Calculated properties

We ran ωB97M-V//r2SCAN+rVV10 on CH2F2 on bare alpha-Al2O3(0001) (molecularly adsorbed at 0.73 per nm²) (remark: not checked against measurements) and found that its energy of adsorption, negative when adsorption is favorable is -0.93 eV.
We ran ωB97M-V//r2SCAN+rVV10 on PCl3 adsorbed on a β-Si3N4(0001) surface terminated with 6.0 NH2 nm⁻² and 6.0 NH nm⁻² (molecularly adsorbed at 0.67 per nm²) (remark: not checked against measurements) and found that its energy of adsorption, negative when adsorption is favorable is -0.82 eV.
When AlCl3 on a Si(100)-(2×1) slab whose dimers each hold one OH and one H, with all OH on the same side of the row (molecularly adsorbed at 0.85 per nm²) is calculated with RPA@PBEsol//r2SCAN+rVV10 (remark: not checked against measurements; counts from the monomer, though the vapour can be largely dimers), the energy of adsorption, negative when adsorption is favorable is -1.81 eV.
When CH3I adsorbed on Si-terminated hexagonal MoSi2(10-11) is calculated with optB88-vdW//rev-vdW-DF2 (remark: the same calculation in rev-vdW-DF2 missed its lab check), the Ead (negative = bound) is -0.55 eV and the energy of formation from CH4(g), HI(g) and H2(g) is 0.08 eV.
When PH3 adsorbed on hydroxylated monoclinic HfO2(001) with 7.6 × 10¹⁴ bridging OH per cm² (molecularly adsorbed at 0.95 per nm²) is calculated with HSE06-D3//r2SCAN+rVV10 (remark: not checked against measurements), the energy of adsorption, negative when adsorption is favorable is -0.63 eV.
We ran RPBE-D3//r2SCAN+rVV10 on 1,3-dimethylimidazol-2-ylidene adsorbed on amorphous SiO2 with 4.1 OH per nm² (coverage 0.69 per nm², intact) (remark: the same calculation in r2SCAN+rVV10 missed its lab check; one small patch, and a learned potential made the glass; the surface is metastable, as it has a lower form; at best metastable, as a reacted form is lower in r2SCAN+rVV10) and found that its energy of adsorption, negative when adsorption is favorable is -1.16 eV.
When HF on the Ge(100)-(2×1):H surface, one H on every dimer atom (molecularly adsorbed at 0.78 per nm²) is calculated with RPBE-D3//r2SCAN+rVV10 (remark: not checked against measurements), the energy of adsorption, negative when adsorption is favorable is -0.17 eV.
We ran RPBE//rev-vdW-DF2 on MoO2Br adsorbed on the Mo (110) facet (remark: the same calculation in rev-vdW-DF2 missed its lab check; some starts fell apart, so it may be short-lived) and found that its Ead (negative = bound) is -3.86 eV and its reaction energy to form it from solid molybdenum and gaseous HBr, H2O and H2 is -2.63 eV.
We ran r2SCAN+rVV10 on SiMe3(OEt) adsorbed on bare Ru(0001) (molecularly adsorbed at 0.99 per nm²) (remark: this method missed its lab check; at best metastable, as a reacted form is lower in r2SCAN+rVV10) and found that its energy of adsorption, negative when adsorption is favorable is -1.14 eV.
We ran optB88-vdW//rev-vdW-DF2 on CH3NH2 adsorbed on Rh(111) (remark: the same calculation in rev-vdW-DF2 missed its lab check) and found that its Ead (negative = bound) is -1.36 eV and its energy of formation from CH4(g), NH3(g) and H2(g) is -0.33 eV.
When ZnCl2 adsorbed on hydroxylated wurtzite ZnO(0001), with 5.6 bridging OH per nm² (coverage 0.92 per nm², intact) is calculated with r2SCAN+rVV10 (remark: not checked against measurements; the slab has an unscreened polarization field; a bond of the surface opens), the energy of adsorption, negative when adsorption is favorable is -2.82 eV.
When atomic O adsorbed on bare anatase TiO2(001) (coverage of 0.78 nm⁻²) is calculated with ωB97M-V//r2SCAN+rVV10 (remark: not checked against measurements; the real surface's reconstruction is left out; a bond of the surface opens), the energy of adsorption, negative when adsorption is favorable is -2.63 eV and the adsorption energy referenced to half a gas-phase O2 molecule is 0.04 eV.